We ran HSE06-D3(BJ)//r²SCAN+rVV10 on the reaction Hf(acac)3* + F* → Hf vacancy + HfF(acac)3(g) at a top Hf atom (originally bonded to 6 F) on HfF4 surface with (100) orientation (1.52 nm² cell) (remark: not checked against measurements; a state may be metastable) and found that its ΔE_des of the etch product is 3.63 eV.
When the reaction Hf(NH3)2* + 4 Cl* → Hf vacancy + HfCl4(NH3)2(g) at a top Hf atom (originally bonded to 4 O and 3 Cl) on chlorine-terminated m-HfO2(-111) with a Cl surface density of 9.2 nm⁻² (1.31 nm² cell) is calculated with HSE06-D3(BJ)//r²SCAN+rVV10 (remark: not checked against measurements; includes the strain of a crowded layer; may include a rearrangement of the surface), the ΔE_des of the etch product is 2.12 eV.